Calculated properties

compound, space group, system, functional, remark, result
hexagonal Ti3Cr3Ge2Si, P-62m, (20-21) surface, DFT (r2SCAN), -, surface energy 2.09 J/m²
tetragonal Cu2RhIrRe2S8, I-4, (105) surface, DFT (r2SCAN), perhaps lowered by a distortion, surface energy 1.01 J/m²
rhombohedral Ti3MoFe8, R3m, -, DFT (r2SCAN), -, bulk modulus 158 GPa
orthorhombic scandium(III) selenide, Immm, -, r²SCAN+rVV10, -, formation energy -1.95 eV per atom
monoclinic Tc(NH3)2O(OH)2, C2, -, the RPA on the spins' coupling (on r²SCAN+U's orbitals), -, lead of parallel spins by the RPA -482 meV per magnetic atom; coupling across one anion by the RPA -241.1 meV
monoclinic BiIrO3, P21/m, -, r²SCAN+rVV10, -, density 11.26 g/cm³; energy above competing phases 188 meV/atom; cohesive energy 4.68 eV/atom; states at Fermi level 0.34 per eV per atom
hexagonal Mg2Sn3O8, P63mc, -, DFT (r2SCAN), -, bulk modulus 132 GPa
tetragonal TmFePd6, P4/mmm, -, DFT (r2SCAN), -, volume 15.5 Å³ per atom